Calculated properties

The Hf_Al–B_Al center in wurtzite AlN (P6_3mc) (lowest-energy structure taken separately for each charge) was studied in r2SCAN meta-GGA (remark: the spin is unsure; not checked against measurements), where its lowest eigenvalue of the elastic dipole tensor in charge state -1, with the Fermi level at the VBM (positive for lattice expansion) equals -3.6 eV, its intermediate principal value of the elastic dipole tensor (positive = expansive) for charge state -1, Fermi level at the VBM equals 8.2 eV and its maximum eigenvalue of the elastic dipole tensor P_ij for q = -1 and E_F = E_VBM (positive = expansive) equals 18.9 eV.
C on O's site next to Hf on Si's site in alpha-quartz SiO2 (P3221) (in its lowest form at each charge) was studied in r2SCAN meta-GGA (remark: depends on the cell's size; the supercell may bias an open shell's anisotropy; not checked against measurements), where its lowest eigenvalue of the elastic dipole tensor in charge state +1, with the Fermi level at the VBM (positive for lattice expansion) equals -13.8 eV, its intermediate principal value of the elastic dipole tensor (positive = expansive) for charge state +1, Fermi level at the VBM equals 5.9 eV and its maximum eigenvalue of the elastic dipole tensor P_ij for q = +1 and E_F = E_VBM (positive = expansive) equals 18.3 eV.
Within HSE06 hybrid DFT, Si on Zr's site next to Si on Zr's site in monoclinic ZrO2 (P21/c) (in its lowest form at each charge) (remark: the supercell may bias an open shell's anisotropy; not checked against measurements) is found to have a lowest eigenvalue of the elastic dipole tensor in charge state +1, with the Fermi level at the VBM (positive for lattice expansion) of -24.6 eV, an intermediate principal value of the elastic dipole tensor (positive = expansive) for charge state +1, Fermi level at the VBM of -6.2 eV and a maximum eigenvalue of the elastic dipole tensor P_ij for q = +1 and E_F = E_VBM (positive = expansive) of 1.2 eV.
Ga on Ge's site next to interstitial F in diamond-cubic Ge (Fd-3m) (in its lowest form at each charge) was studied in DD-r2SCAN, where its minimum principal component of the elastic dipole tensor for q = 0 (positive = expansive) equals 4.6 eV, its median of the three elastic dipole tensor eigenvalues for the defect with charge 0 (positive when the crystal tends to expand) equals 4.9 eV and its P_1 in the 0 charge state (elastic dipole principal values ordered P_1 ≥ P_2 ≥ P_3, positive for dilatation of the crystal) equals 13.9 eV.
Within r2SCAN meta-GGA, the He_i defect in rutile SnO2 (P4_2/mnm) (at the global minimum of its migration energy profile) (remark: not checked against measurements) is found to have a minimum principal component of the elastic dipole tensor for q = 0 (positive = expansive) of 0.9 eV, a median of the three elastic dipole tensor eigenvalues for the defect with charge 0 (positive when the crystal tends to expand) of 1.0 eV and a P_1 in the 0 charge state (elastic dipole principal values ordered P_1 ≥ P_2 ≥ P_3, positive for dilatation of the crystal) of 6.3 eV.
Mn on Ga's site next to P on N's site in wurtzite GaN (P63mc) (in its lowest form at each charge) was studied in HSE06 hybrid DFT (remark: not checked against measurements), where its minimum principal component of the elastic dipole tensor for q = 0 (positive = expansive) equals 10.3 eV, its median of the three elastic dipole tensor eigenvalues for the defect with charge 0 (positive when the crystal tends to expand) equals 21.6 eV and its P_1 in the 0 charge state (elastic dipole principal values ordered P_1 ≥ P_2 ≥ P_3, positive for dilatation of the crystal) equals 21.6 eV.
Within DD-r2SCAN, the B_Ga–As_Ga center in zinc blende GaAs (lowest-energy structure taken separately for each charge) is found to have a lowest eigenvalue of the elastic dipole tensor in charge state +2, with the Fermi level at the VBM (positive for lattice expansion) of -6.8 eV, an intermediate principal value of the elastic dipole tensor (positive = expansive) for charge state +2, Fermi level at the VBM of -6.7 eV and a maximum eigenvalue of the elastic dipole tensor P_ij for q = +2 and E_F = E_VBM (positive = expansive) of -6.2 eV.
Within r2SCAN meta-GGA, Al on Ge's site next to Al on Ge's site in alpha-quartz GeO2 (P3121) (in its lowest form at each charge) (remark: the supercell may bias an open shell's anisotropy; not checked against measurements) is found to have a lowest eigenvalue of the elastic dipole tensor in charge state -1, with the Fermi level at the VBM (positive for lattice expansion) of -1.4 eV, an intermediate principal value of the elastic dipole tensor (positive = expansive) for charge state -1, Fermi level at the VBM of 2.1 eV and a maximum eigenvalue of the elastic dipole tensor P_ij for q = -1 and E_F = E_VBM (positive = expansive) of 3.8 eV.